We ran r²SCAN on C incorporated on the Al sublattice next to Si incorporated on the Al sublattice in sapphire (Al$_2$O$_3$) (charge +2, C3 symmetry, local vibrational mode: the highest of 2, 2-fold degenerate) (remark: its lab check passed, but had no case like this) and found that its ω$_{harm}$ is 1406 cm-1, its ω$_{harm}$ (80-site cell, 1 k-point) is 1395 cm-1 and its harmonic frequency with ¹³C substituted for ¹²C at the defect C atom is 1364 cm-1.
We ran GGA-PBEsol on the band of the bend of OH bonded to Hf and Zn (the lower in wavenumber of 2 such; one mode per cell) at the reacting site after the step O-H* + ZnEt2 → O-ZnEt* + C2H6 on hydroxylated monoclinic HfO2(-111), with 2.3 terminal OH and 2.3 bridging OH per nm² (1.3 nm² cell) (remark: such values missed their lab check in r2SCAN+rVV10; the product may have lower forms) and found that its harmonic vibrational wavenumber ν̃ is 538 cm-1.
We ran r²SCAN+rVV10 on the band of the antisymmetric B-H stretch of BH2 bonded to two Si (one mode per cell) at the reacting site after the step B2H6(g) → BH3* + BH3(g) (at the two atoms of one dimer (bare Si and bare Si)) on H/Si(001)-(2×1) (fully covered apart from the reacting sites) (cell area 2.4 nm²) (remark: the product may have lower forms) and found that its harmonic vibrational wavenumber ν̃ is 2603 cm-1, its anharmonic frequency (Morse estimate) is 2500 cm-1 and its harmonic wavenumber after deuteration (H → D) is 1947 cm-1.
We ran HSE06 at r²SCAN's lattice on Mg incorporated on the Si sublattice in β-Si$_3$N$_4$ (charge 0, Cs symmetry, local vibrational mode: the highest of 6, mostly of atoms other than the defect's Mg) (remark: may lie within the host's longitudinal optical band) and found that its ω$_{harm}$ is 1207 cm-1.